First-principles data

Within r2SCAN+rVV10, antimony(III) oxide fluoride (space group Pbca) is found to have a F 2p PDOS per atom integrated over occupied states of 5.6 and an occupied F 2p band center relative to the valence band maximum of -3.84 eV. Mg1 Ni9 Ta2 (space group P4/mmm) was studied in r²SCAN, where its Ta 5d PDOS per atom integrated over occupied states equals 4.1, its band center ε_5d − EF of occupied Ta states equals -4.11 eV, its Ni 3d PDOS per atom integrated over occupied states equals 8.9 and its band center ε_3d − EF of occupied Ni states equals -2.59 eV. Ag2 Cu1 Se4 Te1 (space group I-4) was studied in r2SCAN+rVV10, where its Te 5p PDOS per atom integrated over occupied states equals 3.3, its Se 4p PDOS per atom integrated over occupied states equals 4.6 and its band center ε_4p − EF of occupied Se states equals -3.31 eV. Within r²SCAN, Al2 Ta1 Ti5 (space group Pbam) is found to have a Ti 3d PDOS per atom integrated over occupied states of 2.9, a band center ε_3d − EF of occupied Ti states of -1.40 eV, a Ta 5d PDOS per atom integrated over occupied states of 4.2, a band center ε_5d − EF of occupied Ta states of -1.88 eV, an Al 3p PDOS per atom integrated over occupied states of 2.6 and a band center ε_3p − EF of occupied Al states of -2.69 eV. Hf4 N3 Sc2 Sn3 (space group C2/c) was studied in r²SCAN, where its Sc 3d PDOS per atom integrated over occupied states equals 1.8, its band center ε_3d − EF of occupied Sc states equals -2.81 eV, its Hf 5d PDOS per atom integrated over occupied states equals 2.8, its band center ε_5d − EF of occupied Hf states equals -3.30 eV, its Sn 5s PDOS per atom integrated over occupied states equals 1.4 and its band center ε_5s − EF of occupied Sn states equals -8.00 eV. C2 Cu1 Na1 (space group P4/mmm) was studied in r²SCAN, where its Cu 3d PDOS per atom integrated over occupied states equals 9.6, its occupied Cu 3d band center relative to the valence band maximum equals -1.45 eV, its C 2p PDOS per atom integrated over occupied states equals 3.3 and its occupied C 2p band center relative to the valence band maximum equals -3.12 eV. La6Rh3P (space group P21/m) was studied in r²SCAN, where its P 3p PDOS per atom integrated over occupied states equals 3.8 and its band center ε_3p − EF of occupied P states equals -2.67 eV. Al3 Nb2 Pt1 (space group P6_3/mmc) was studied in r²SCAN, where its Nb 4d PDOS per atom integrated over occupied states equals 4.3, its band center ε_4d − EF of occupied Nb states equals -1.88 eV, its Pt 5d PDOS per atom integrated over occupied states equals 8.9, its band center ε_5d − EF of occupied Pt states equals -4.47 eV, its Al 3p PDOS per atom integrated over occupied states equals 2.3 and its band center ε_3p − EF of occupied Al states equals -3.82 eV. Within r²SCAN, Am1 O9 Ra3 Sc2 (space group P-3m1) is found to have an O 2p PDOS per atom integrated over occupied states of 5.0 and an occupied O 2p band center relative to the valence band maximum of -2.04 eV. Within r²SCAN, Cu4 Ga1 In1 (space group F-43m) is found to have a Ga 4s PDOS per atom integrated over occupied states of 1.3, a band center ε_4s − EF of occupied Ga states of -6.03 eV, a Ga 4p PDOS per atom integrated over occupied states of 2.4 and a band center ε_4p − EF of occupied Ga states of -3.89 eV. Within r²SCAN, Co1 Se5 Y6 (space group C2/m) is found to have an Y 4d PDOS per atom integrated over occupied states of 2.1, a Co 3d PDOS per atom integrated over occupied states of 7.9, a band center ε_3d − EF of occupied Co states of -1.82 eV, a Se 4p PDOS per atom integrated over occupied states of 4.7 and a band center ε_4p − EF of occupied Se states of -4.58 eV. Cu1 F5 Sc1 (space group C2/c) was studied in r2SCAN+U, where its Cu 3d PDOS per atom integrated over occupied states equals 9.1, its occupied Cu 3d band center relative to the valence band maximum equals -2.55 eV, its Sc 3d PDOS per atom integrated over occupied states equals 1.0, its occupied Sc 3d band center relative to the valence band maximum equals -3.10 eV, its F 2p PDOS per atom integrated over occupied states equals 5.6 and its occupied F 2p band center relative to the valence band maximum equals -2.60 eV. Within r²SCAN, La2Co15Cu2 (space group R-3m) is found to have a Cu 3d PDOS per atom integrated over occupied states of 9.7 and a band center ε_3d − EF of occupied Cu states of -3.33 eV. Y4SiAs2Se (space group I-4m2) was studied in r²SCAN, where its Y 4d PDOS per atom integrated over occupied states equals 2.0, its Si 3p PDOS per atom integrated over occupied states equals 3.2, its band center ε_3p − EF of occupied Si states equals -1.28 eV, its As 4s PDOS per atom integrated over occupied states equals 1.5, its band center ε_4s − EF of occupied As states equals -10.58 eV and its As 4p PDOS per atom integrated over occupied states equals 4.0. Within r2SCAN+rVV10, BaAc2I8 (space group C2/m) is found to have a Ba 5p PDOS per atom integrated over occupied states of 6.0, an occupied Ba 5p band center relative to the valence band maximum of -12.50 eV, an Ac 6d PDOS per atom integrated over occupied states of 1.8, an Ac 5f PDOS per atom integrated over occupied states of 0.5, an occupied Ac 5f band center relative to the valence band maximum of -2.58 eV and an I 5p PDOS per atom integrated over occupied states of 5.4. Al1 Ga4 La2 Ni3 (space group P-4m2) was studied in r²SCAN, where its La 5d PDOS per atom integrated over occupied states equals 2.2, its band center ε_5d − EF of occupied La states equals -2.40 eV, its La 4f PDOS per atom integrated over occupied states equals 0.2, its band center ε_4f − EF of occupied La states equals -1.52 eV, its Ni 3d PDOS per atom integrated over occupied states equals 8.9 and its band center ε_3d − EF of occupied Ni states equals -1.66 eV.